DFT results

## orthorhombic AgCu7 (Cmmm), neutral Ag-on-Cu antisite defect (site 2 of 3), supercell size: 32 atoms, chemical potential limit: Cu-rich
AM05 results
remark: doubtful: it includes the strain energy of another functional's geometry
formation energy: -0.10 eV

## rhombohedral GaPt3Sc4 (R-3m), (11-20) slab, 11.6-Å-thick slab
WC results
remark: doubtful: it includes the strain energy of another functional's geometry
surface energy: 1.29 J/m2

## tetragonal La2Nb2O5S2 (I4/mmm)
r²SCAN results
density of states within about 0.4 eV of the Fermi level: 0.363 states/eV per atom

## Ca5Ag4Zn, (101) film, about 7 Å thick ({510} on the underlying cubic axes), with Li for the outermost Ag
r²SCAN results
density of states within about 0.2 eV of the Fermi level: 0.772 states/eV per atom

## trigonal In5SbTe9 (P31m)
rev-vdW-DF2 results
density of states within about 0.4 eV of the Fermi level: 0.423 states/eV per atom

## tetragonal CaCoP2Rh (I-4m2), (100) slab, 5.8-Å-thick slab
HSE results
remark: doubtful
work function: 4.03 eV

## tetragonal N4NbTiZr2 (P4mm), (110) slab, 11.1-Å-thick slab
r²SCAN results
mean distance to the nearest neighbour: 2.147 Å
distance between the film's outermost nuclei: 9.207 Å
shortest distance between two atoms: 2.034 Å

## trigonal Ba3O9TaTi2 (P-3m1)
GGA-PBEsol results
formation energy: -3.19 eV/atom

## monoclinic AsAu2Ba4P (P2/m), Si-on-P substitution, substitution level 1/4
r2SCAN+D3(BJ) results
substitution energy: 2.80 eV

## orthorhombic Mg2S5Zn3 (Imm2), (100) slab, 3.9-Å-thick slab
HISS results
theoretical smallest direct gap: 4.711 eV

## orthorhombic CoNb5 (Cmmm), (010) slab, 13.3-Å-thick slab
MGGAC results
density of states within about 0.2 eV of the Fermi level: 1.030 states/eV per atom

## A15 Nb3Pt (Pm-3n)
PBEsol+DMFT results
largest lasting moment of a d shell in the paramagnet: 0.135 μB
largest instantaneous moment of a d shell: 1.737 μB
mass enhancement of the quasiparticles: 1.126

## cerium dioxide, (111) film, approximately 9 Å thick, with S on the outermost O sites
HSE results
theoretical band gap: 2.20 eV

## tetragonal CoPd2 (I4/mmm), (001) slab, 11.1-Å-thick slab
GGA-PBEsol results
magnetic moment: 0.90 μB/atom

## cubic AgInIrMg (F-43m), (110) slab, 6.8-Å-thick slab
GGA-PBEsol results
surface energy: 1.17 J/m2

## hexagonal GaMgPd (P-62m), (10-10) slab, 21.3-Å-thick slab
HSEsol results
work function: 4.32 eV